Simulation summary

[vdW-DF3-opt2] orthorhombic YNbN₂(100) slab [No. 62], 14.0 Å thick film: electronic DOS in a window of about ±0.2 eV centered on the Fermi energy = 0.352 states/eV per atom
[TPSS] Al3PAs2 [Cmc21], (110) surface, 11.9 Å film: VBM depth below vacuum = 5.58 eV
[hybrid DFT (HSE06)] PtNi2Ag3O6 [C2/m], (010) surface, 13.5 Å film: E_vac − E_F = 5.90 eV
[HSE06+D3] trigonal InGaSSe [No. 156], 2D form, 1 ML (remark: doubtful): VBM depth below vacuum = 6.47 eV
[DFT (r2SCAN)] orthorhombic Ti₃Pt₂NiSi₃(100) slab [No. 44], 8.1 Å thick film: E_vac − E_F = 4.16 eV
[SevenNet-l3i5 (machine-learned potential)] orthorhombic Sc₅Ge₃ [No. 69], neutral Ge vacancy defect (9-fold site), 32-atom supercell, Ge-rich conditions: formation energy = 2.43 eV
[vdW-DF-C09] cubic VCrIrSi(110) slab [No. 216], 8.2 Å thick film: theoretical energy gap = 0.00 eV
[r2SCAN+SOC] hexagonal Sc₅Si₃ [No. 193], Ca substituting for Sc (8-fold site), substituted fraction x = 1/30: electronic DOS in a window of about ±0.4 eV centered on the Fermi energy = 0.587 states/eV per atom